formula, symmetry, system, functional, energy difference ΔE with respect to the unstrained lattice [meV atom⁻¹], shear stress τ [GPa]
LuScAs2O8, #119, +1.5% shear strain between [001] and [100], optB88-vdW, 0.642, 1.090